Q: What does harmonic transition-state theory on r²SCAN+rVV10//rev-vdW-DF2 give for the dissociation step O$_2$(a) → 2 O(a) over Ru(0001) with an acac surface density of 1.9 nm⁻² (1.59 nm² cell, acac: acetylacetonate) (remark: the same calculation in rev-vdW-DF2 missed its lab check on clean surfaces' barriers; an adsorbed state may be short-lived; no saddle, as the path falls straight to the products)?
A: The decadic logarithm of the forward rate coefficient in s⁻¹ at 200 °C is 9.7, the decadic logarithm of the forward rate coefficient in s⁻¹ at 300 °C is 10.2 and the decadic logarithm of the forward rate coefficient in s⁻¹ at 400 °C is 10.6.

Q: What does harmonic transition-state theory on rev-vdW-DF2 give for the elementary step cyclo[CCHCHCHCHCH]* → cyclo[CCCHCHCHCH]* + H* on the Mo(110) surface (remark: this method missed its lab check on barriers)?
A: The decadic logarithm of the forward rate coefficient in s⁻¹ at 200 °C is 5.5, the decadic logarithm of the forward rate coefficient in s⁻¹ at 300 °C is 6.9, the decadic logarithm of the forward rate coefficient in s⁻¹ at 400 °C is 7.9 and the 300 °C reverse rate constant per site at unit coverages, log10(k/s⁻¹) is 2.5.